Calculations on Ta2W3 (space group R-3m) with GGA-PBEsol yield a ΔE$_f$ of -0.1 eV atom⁻¹.
With GGA-PBEsol, we obtain for zinc-blende CdTe (space group F$\bar{4}$3m) a ΔE$_f$ of -0.4 eV atom⁻¹. In experiments on it, the formation enthalpy is -23 kcal/mol.
With PBE+D3(BJ), we obtain for F$_8$Mg$_3$Zn (space group Immm) (remark: doubtful: it includes the strain energy of another functional's geometry) a ΔE$_f$ of -3.2 eV atom⁻¹.
Calculations on epsilon-H$_2$Zr (space group I4/mmm) with PET-OMat-S (machine-learned potential) yield a ΔE$_f$ of -0.6 eV atom⁻¹. Experimentally, it has a formation enthalpy of -169 kJ/mol (single crystal, 298 K).